DFT results

[r2SCAN] K3(CO3)F (11-20) (R-3c), terminated by 2 K, with O beneath: surface formation energy = 0.3 J/m2
[r2SCAN] Mg6Ge2Si (Immm), (001) surface, ending in half a plane of Mg2Si over Mg2Ge: surface formation energy = 0.8 J/m2
[r2SCAN+rVV10] Ba2InAlSe5 (010) (Cmc21), Se-terminated, with Se and Al beneath: surface formation energy = 0.6 J/m2
[r2SCAN] pyrite-type MnSe2 (Pa-3), (100) surface, ending in Se over Mn: surface formation energy = 0.3 J/m2
[r2SCAN] Hf3Ge2 (100) (P4/mbm), terminated by half a layer of Hf, with Ge beneath: surface formation energy = 2.0 J/m2
[r2SCAN] bilayer Ruddlesden–Popper La3Ni2O7 (100) (Cmcm), O-terminated, with La beneath: surface formation energy = 1.0 J/m2
[r2SCAN] TaSe4 (110) (P4/mcc), Se-terminated, with Se and Ta beneath: surface formation energy = 0.1 J/m2
[r2SCAN+rVV10] Ag2PtF6 (10-11) (R-3), F-terminated, with Ag beneath: surface formation energy = 0.4 J/m2
[r2SCAN] La3CrWO6S3 (10-10) (P63/m), terminated by half a layer of Cr, with S beneath: surface formation energy = 1.2 J/m2
[r2SCAN] LiMg2Tl (Fm-3m), (110) surface, ending in LiMg2Tl over LiMg2Tl: surface formation energy = 0.6 J/m2
[r2SCAN+rVV10] CdIn2SnAs4 (001) (I-42m), terminated by half a layer of In, with 2 As beneath: surface formation energy = 0.8 J/m2
[r2SCAN] Mg4Ag3 (101) (I4/mmm), terminated by half a layer of Ag, with Ag and Mg beneath: surface formation energy = 1.1 J/m2
[r2SCAN] Cs2LiVO4 (110) (Cmc21), Cs-terminated, with O and O beneath: surface formation energy = 0.4 J/m2
[r2SCAN] Sc2MgTi (101) (P4/mmm), terminated by half a layer of Ti, with Sc beneath: surface formation energy = 1.4 J/m2
[r2SCAN] LaPd2Ga2 (112) (P4/nmm), PdGa-terminated, with La2Pd2Ga2 beneath: surface formation energy = 1.1 J/m2
[r2SCAN+rVV10] γ-selenium(IV) oxide (010), O-terminated, with SeO (out of SeO3), 2 O (out of SeO3), Se, O, Se, 2 O and SeO beneath: surface formation energy = 0.5 J/m2
[r2SCAN] BiAl2S4 (P4/nnc), (101) surface, ending in half a plane of S over half a plane of Al, half a plane of S, S, Al, S and Bi: surface formation energy = 0.4 J/m2
[r2SCAN+rVV10] LaYbSe3 (011) (Cmcm), Se-terminated, with Se, Se and La2Yb2 beneath: surface formation energy = 0.7 J/m2
[r2SCAN+rVV10] B1 lead(II) telluride (111), terminated by half a layer of Te, with Pb beneath: surface formation energy = 0.6 J/m2
[r2SCAN+rVV10] Sr2AlGeP (P21/m), (001) surface, ending in Sr over Ge: surface formation energy = 0.7 J/m2
[r2SCAN] Y3Co2 (Pnnm), (010) surface, ending in Y over Co, Y, Y and Co: surface formation energy = 1.4 J/m2
[r2SCAN] CrB-type strontium monosilicide (110), Sr-terminated, with Si beneath: surface formation energy = 1.0 J/m2
[r2SCAN] RuSbTe (100) (P21), SbTe-terminated, with 2 Ru beneath: surface formation energy = 0.9 J/m2
[r2SCAN] ZrTa3C4 (100) (I4/mmm), ZrTa3C4-terminated, with ZrTa3C4 beneath: surface formation energy = 1.7 J/m2
[r2SCAN] TaW7 (001) (P4/mmm), terminated by half a layer of TaW, with 2 W beneath: surface formation energy = 4.2 J/m2
[r2SCAN] NiSi3P3 (P21), (001) surface, ending in P over SiP: surface formation energy = 1.0 J/m2
[r2SCAN] Y6MoO12 (11-20) (R-3), Y-terminated, with O beneath: surface formation energy = 1.3 J/m2
[r2SCAN] BaTi4O9 (Pmmn), (011) surface, ending in BaO over O: surface formation energy = 1.0 J/m2
[r2SCAN+U] Ba2MnUO6 (100) (Fm-3m), terminated by half a layer of Ba2O2, with MnUO4 beneath: surface formation energy = 1.0 J/m2
[r2SCAN+rVV10] C4H16I4N2O2Pb (P21/c), (001) surface, ending in H over HI: surface formation energy = 0.2 J/m2
[r2SCAN+rVV10] SnSiS3 (100) (P21/c), terminated by half a layer of S, with Si beneath: surface formation energy = 0.2 J/m2
[r2SCAN] Sb2O5 (C2/c), (110) surface, ending in O over SbO: surface formation energy = 1.1 J/m2